Crystal & Symmetry & System & Theory & Result \\
\hline
SnW$_{2}$TiS$_{8}$ & C2/m & - & PET-MAD-S 1.6 (machine-learned potential) & Debye temperature Θ$_{D}$ from the average sound velocity 286.5 K \\
SnPbS$_{2}$ & Amm2 & (010) face, film 6.1 angstroms in thickness & rVV10 & ionisation energy 5.00 eV \\
ZnMgTe$_{2}$ & R3m & (11$\bar{2}$0) face, film 8.8 angstroms in thickness & HSEsol & ionisation energy 6.11 eV \\
Co$_{6}$Fe$_{2}$MnSi$_{3}$ & I4/mmm & neutral Fe$_\text{Si}$ (site 1 of 2), 24-atom supercell, referenced to the pure elements & PET-OMat-S (machine-learned potential) & defect formation energy 1.40 eV \\
GaAl2N3 & R3 & Fe substituting for Ga (site 1 of 2), 1 in 8 & MACE-MPA-0 (machine-learned potential) & energy of substitution 2.26 eV \\
LuSi2 & P6/mmm & (11-20) surface, 6.1 Å film & DFT-PBE & specific surface energy 0.64 J m-2 \\
AlScN$_{2}$ & P4/mmm & (110) face, film 4.3 angstroms in thickness & DFT (r2SCAN) & computed energy gap 1.46 eV \\
ZnCd$_{2}$Mg$_{3}$Se$_{6}$ & Cm & - & DFT (LDA) & Hill-averaged shear modulus G$_{H}$ 15.51 GPa; Young's modulus (Voigt–Reuss–Hill average) 42.76 GPa; isotropic Poisson ratio (VRH) 0.378 \\
A15 AuZr$_{3}$ & Pm$\bar{3}$n & - & PET-MAD-S 1.6 (machine-learned potential) & enthalpy of formation -0.37 eV per atom \\
1T-HfS2 & P-3m1 & neutral S vacancy, 27-atom cell, Hf-rich & SevenNet-l3i5+D3(BJ) (machine-learned potential) & defect formation energy 0.57 eV \\
HfZrSe4 & I-4m2 & neutral Hf-on-Zr antisite, 30-atom cell & DFT (LDA) & computed occupied-unoccupied gap 0.000 eV \\
chalcopyrite copper aluminum ditelluride & - & (110) face, film 4.3 angstroms in thickness & DFT-PBE & E$_{vac}$ − E$_{CBM}$ 3.62 eV \\